DFT (PBEsol) predicts that K2NiF4-type Ba2SnO4 ([001], [100] shear strain component = +3%) has an energy relative to the unstrained structure of 1.946 meV per atom and a shearing stress of 1.283 GPa.
r2SCAN meta-GGA gives GeSi2 [I-4m2] (-1% (001) biaxial strain) an energy relative to the unstrained structure of 2.363 meV per atom and a mean in-plane stress σ∥ (positive = tensile) of -1.768 GPa.
MACE-MPA-0+D3(BJ) (machine-learned potential) predicts that GaSiO3 [P-31m] ([0001], [11-20] shear strain component = +1.5%) has an energy relative to the unstrained structure of 0.261 meV per atom and a shearing stress of 0.482 GPa.
GFN1-xTB (tight binding) predicts that InAl3PAs3 [Pmm2] (-3% uniaxial strain along [010]) has an energy relative to the unstrained structure of 4.160 meV per atom and a uniaxial stress (tension positive) of -2.045 GPa.
DFT-LDA gives cubic Na3Sb (+0.5% strain applied along the [001] axis) an energy relative to the unstrained structure of 0.027 meV per atom and a uniaxial stress (tension positive) of 0.046 GPa.
DFT (PBEsol) gives ordered Mg0.5Zn0.5In2O4 [F-43m] (-0.75% strain applied along the [111] axis) an energy relative to the unstrained structure of 0.409 meV per atom and a uniaxial stress (tension positive) of -1.364 GPa.
DFT (PBEsol) predicts that the cesium gold cadmium selenide CsAuCdSe2 [Cmme] (-0.75% (001) biaxial strain) has an energy relative to the unstrained structure of 0.261 meV per atom and a mean in-plane stress σ∥ (positive = tensile) of -0.188 GPa.
PET-OMat-S (machine-learned potential) gives the Ti-In compound Ti2In [Cmcm] (-0.75% (001) biaxial strain) an energy relative to the unstrained structure of 1.276 meV per atom and a mean in-plane stress σ∥ (positive = tensile) of -1.508 GPa.
DFT (PBEsol) predicts that the Ta-Rh-Ni compound TaRhNi4 [F-43m] (biaxially strained by +1.5% in the (001) plane, cell otherwise fixed) (remark: doubtful: two programs disagree under PBEsol) has an energy relative to the unstrained structure of 9.720 meV per atom.
r2SCAN meta-GGA predicts that B3PAsSb [Cm] (uniaxial [100] strain of +1.6%, laterally clamped) has an energy relative to the unstrained structure of 3.640 meV per atom and a uniaxial stress (tension positive) of 5.130 GPa.
Stillinger-Weber (force field) gives ordered Cd0.4Zn0.6S0.4Se0.6 [Imm2] (+1.5% (001) biaxial strain) an energy relative to the unstrained structure of 3.463 meV per atom and a mean in-plane stress σ∥ (positive = tensile) of 1.578 GPa.
r2SCAN meta-GGA gives the Sr-Pt-Al compound Sr2PtAl [R3m] (+2% strain applied along the [11-20] axis) (remark: doubtful) an energy relative to the unstrained structure of 1.457 meV per atom.
SG4 gives cubic perovskite CsYbCl3 (+2.4% strain applied along the [110] axis) (remark: 4f levels left out) an energy relative to the unstrained structure of 1.750 meV per atom and a uniaxial stress (tension positive) of 0.823 GPa.
r2SCAN meta-GGA gives InGaPSb [Pmm2] (+3% biaxial strain in the (100) plane) an energy relative to the unstrained structure of 18.16 meV per atom and a mean in-plane stress σ∥ (positive = tensile) of 3.541 GPa.
DFT-LDA gives Pb2CdI6 [P-31m] (-1.5% biaxial strain in the (0001) plane) an energy relative to the unstrained structure of 2.011 meV per atom and a mean in-plane stress σ∥ (positive = tensile) of -0.578 GPa.
DFT-LDA gives Al2NP [P-4m2] (uniaxial [100] strain of -2.4%, laterally clamped) an energy relative to the unstrained structure of 5.379 meV per atom, a uniaxial stress (tension positive) of -4.926 GPa, a Drude plasma energy ħω_p averaged over directions of 2.041 eV and a direction-averaged ρλ of 56.49 10⁻¹⁶ Ω m².
PET-OMat-S (machine-learned potential) predicts that CsRbH2S2 [Pm] (-0.75% biaxial strain in the (100) plane) has an energy relative to the unstrained structure of 0.200 meV per atom and a mean in-plane stress σ∥ (positive = tensile) of -0.138 GPa.
r2SCAN meta-GGA gives the francium copper silver oxide Fr2CuAgO4 [Amm2] (+3% strain applied along the [100] axis) an energy relative to the unstrained structure of 8.478 meV per atom and a uniaxial stress (tension positive) of 3.705 GPa.
PET-OMat-S (machine-learned potential) gives ordered Cs0.25Rb0.5K0.25H [P4/mmm] (-1.5% (001) biaxial strain) an energy relative to the unstrained structure of 1.135 meV per atom and a mean in-plane stress σ∥ (positive = tensile) of -0.442 GPa.
MACE-MPA-0 (machine-learned potential) gives the gallium bismuth oxide GaBiO4 [Cmmm] ([100], [001] shear strain component = +6.75%) an energy relative to the unstrained structure of 8.159 meV per atom and a shearing stress of 3.120 GPa.
SG4 gives ordered CdGeAs0.5P1.5 [C2] (-1% strain applied along the [100] axis) an energy relative to the unstrained structure of 0.533 meV per atom and a uniaxial stress (tension positive) of -0.711 GPa.
r2SCAN-L predicts that BaBiO2I [I4mm] ([100], [001] shear strain component = +2.25%) has an energy relative to the unstrained structure of 0.499 meV per atom and a shearing stress of 0.303 GPa.
PET-OMAD-S (machine-learned potential) gives HfO2 [P42/nmc] (-3.6% biaxial strain in the (001) plane, other dimensions held) an energy relative to the unstrained structure of 58.54 meV per atom and a mean in-plane stress σ∥ (positive = tensile) of -26.19 GPa.
DFT (PBEsol) gives Rb3WO3F3 [R3] ([1-100], [11-20] shear strain component = +4.5%) an energy relative to the unstrained structure of 1.510 meV per atom and a shearing stress of 0.566 GPa.